Formula & Symmetry & System & Method & Remark & Result \\
\hline
adsorbate-free Ir(111) surface & - & ordered monolayer of the amine C10H6F17N (R-NH2 → RNH2*, R = 1H,1H,2H,2H-perfluorodecyl), areal density 3.14 nm⁻², 2-molecule supercell & rev-vdW-DF2 & not checked against measurements & φ (uncoated substrate) 5.79 eV \\
hydroxylated (001) surface of anatase TiO₂ with 4.7 terminal OH groups per nm² & - & N atom (in C7H11NTi; bonded to 2 C and Ti) of the adsorbed product of the step O-H* + O-Ti(C5H5)(NMe2)2* → (O)2Ti(C5H5)(NMe2)* + HNMe2 (earlier: TiCp(NMe2)3 binds at O-H and loses NMe2 as HNMe2), adsorption density 0.78 nm⁻² & r2SCAN ΔSCF on r2SCAN+rVV10 geometries & its lab check passed, but had no case like this; the real surface's full reconstruction is left out; the product may have lower forms & N 1s BE (vs. E_vac of the adsorbate-free surface, one-point calibration to experiment) 402.91 eV \\
reaction Co(EtCp)2* → Co(cyclo[C(CHCH3)CHCHCHCH])(EtCp)* + H* on Si-terminated CoSi2(111) precovered with 8.1 H per nm² & - & surface cell area 1.49 nm² & RPBE//rev-vdW-DF2 & the layer has a lower arrangement that the search missed; it binds differently on the clean surface & difference in gas-referenced transition-state energy between the covered and clean surfaces (covered − clean) 0.31 eV \\
Ga-Zn-O in the amorphous phase (Ga:Zn at. ratio 2:1) & - & O atom (bonded to 2 Ga and 1 Zn; 3.08 Å from the defect) at an O vacancy holding one H (charge +1; as H on metal; the missing O was bonded to 2 Ga and 2 Zn; nearest metals Zn at 1.9 Å, Ga at 1.9 Å, Zn at 2.4 Å, Ga at 2.4 Å and Zn at 3.4 Å) & LAK on r2SCAN geometries & such values missed their lab check; a learned potential made the glass & nuclear quadrupole coupling constant C_Q of ¹⁷O 4.82 MHz \\
BN & F-43m & Mn on B's site, charge +1, spin 1/2, about D2d symmetry, nucleus: Mn with 4 N at 1.75 Å, part of the defect and with the most spin & PBEsol on HSE06 geometries & not a gapped ground state in this method & spin density integrated over the atom's Voronoi cell 0.934 electrons \\
amorphous InGaZnO_x (In/Ga/Zn molar ratio 2/3/1) & - & O atom (bonded to 1 In and 2 Ga; 2.69 Å from the defect) at interstitial H (charge -1; as H on metal; nearest metals In at 1.9 Å, In at 1.9 Å, In at 2.8 Å, Ga at 3.0 Å and Ga at 3.1 Å) & DFT-r2SCAN & not checked against measurements; a learned potential made the glass; usually not the lowest form at this charge; includes a lasting rearrangement of the glass; without the cell's charged background, about 0.2 eV higher per unit of positive charge; with the core hole its sign may differ & O 1s binding energy shift in the initial-state approximation, relative to the O mean in the pristine film 0.21 eV; O 1s binding energy shift without final-state effects, relative to the same atom in the absence of the defect 0.13 eV \\
amorphous In-Ga-Zn oxide (In:Ga:Zn = 10:1:1) & - & In atom (bonded to 4 O and 1 H; to 5 O without the defect; 2.02 Å from the defect) at an O vacancy holding one H (charge +1; as H on metal; the missing O was bonded to 4 In; nearest metals In at 2.1 Å, In at 2.1 Å, In at 2.5 Å, In at 2.9 Å and Zn at 3.7 Å) & DFT-r2SCAN & not checked against measurements; a learned potential made the glass; without the cell's charged background, about 0.2 eV higher per unit of positive charge; with the core hole its sign may differ & In 1s binding energy shift in the initial-state approximation, relative to the In mean in the pristine film 0.52 eV; In 1s binding energy shift without final-state effects, relative to the same atom in the absence of the defect 0.52 eV \\
gallium mononitride & - & (P_N + Fᵢ) complex, spin-polarized, total moment 1 μB at charge state 0 and 0 μB at charge state -1 & HISS & one charge is never the lowest (negative U); such values missed their lab check & vertical photoluminescence energy for electron capture at charge 0 1.46 eV; vertical absorption energy for exciting an electron from the defect at charge -1 to the conduction band 3.40 eV; vertical emission energy for recombination of a valence band hole with the defect in charge state -1 0.66 eV; E_opt (vertical), hole photoionization to the valence band from charge 0 2.59 eV \\
vanadium aluminium carbide & #194 & Re diffusion by exchange with a vacancy, on the Al sublattice, in a pair with one Al vacancy & DFT-r2SCAN & not checked against measurements & solute–vacancy binding energy (positive = attractive) -0.01 eV \\
indium monophosphide & - & Pᵢ defect, spin-polarized, total moment 0 μB at charge state +1 and 1 μB at charge state 0 & DD-r2SCAN & a lower electronic state was found; such values missed their lab check & relaxation energy in charge state +1, from the equilibrium geometry of charge state 0 0.79 eV \\
bare Co(0001) & - & C atom (bonded to 2 H, C and Al; C-C 1.53 Å, C-Al 1.98 Å) of intact adsorbed AlEt3, coverage 1.19 per nm² & r2SCAN ΔSCF on r2SCAN+rVV10 geometries & its lab check passed, but had no case like this; partly dissociated, with a bond stretched by over 18%; at best metastable, as a reacted form is lower & C 1s core-level binding energy relative to EF (calibrated against one experimental peak) 283.36 eV \\
gaseous SnCl2(NMe2) & - & name: dichloro(dimethylamido)tin & G0W0@ωB97X-D3(BJ)//ωB97X-D3(BJ) & not checked against measurements & EB of occupied level 13 (numbered from the HOMO, degenerate levels grouped) 15.1 eV; EB of occupied level 14 (numbered from the HOMO, degenerate levels grouped) 15.4 eV; EB of occupied level 15 (numbered from the HOMO, degenerate levels grouped) 16.5 eV; EB of occupied level 16 (numbered from the HOMO, degenerate levels grouped) 16.6 eV; EB of occupied level 17 (numbered from the HOMO, degenerate levels grouped) 16.9 eV; EB of occupied level 18 (numbered from the HOMO, degenerate levels grouped) 17.5 eV \\
aqueous conversion of [Zn(C2H4NO2)3]⁻ (distorted octahedral, singlet, ligand bound by 3 amine N and 3 carboxyl O) to [Zn(C2H4NO2)3(H2O)]⁻ (octahedral, singlet, ligand bound by 3 amine N and 2 carboxyl O) & - & balanced by liquid water; ligand, in any protonation state: glycinate & LC-ωPBE-D3(BJ)/SMD//B3LYP-D4 with no outer waters & not checked against measurements & ΔG⦵ at 25 °C 33.1 kJ/mol \\
amorphous InGaZnO_x (In/Ga/Zn molar ratio 1/4/1) & - & O atom (bonded to 2 Ga and 2 Zn; 2.64 Å from the defect) at an O vacancy holding one H (charge +1; as H on metal; the missing O was bonded to 1 In, 1 Ga and 2 Zn; nearest metals Zn at 1.9 Å, Zn at 1.9 Å, In at 2.2 Å, Ga at 2.5 Å and Ga at 3.6 Å) & HSE06 on r2SCAN geometries & such values missed their lab check; a learned potential made the glass & nuclear quadrupole coupling constant C_Q of ¹⁷O 4.56 MHz \\
O vacancy near the interface of m-HfO₂(001) on a-SiO₂ & - & 2.2 Å into the amorphous SiO2 from interface 1, total charge 0, reaction: among the atoms of Si-Si + HCl, a step that breaks Si-Si and Cl-H and forms Hf-Cl, Hf-O, Si-Cl, Si-O and Si-H & HISS & one path at one site in one model; not checked against measurements & energy of the final state relative to the initial state -2.50 eV \\
a single Ta adatom on W(100) & - & - & RPBE & the same calculation in r2SCAN+rVV10 missed its lab check on metal adatoms & adsorption energy relative to the free atom (negative = bound) -7.546 eV \\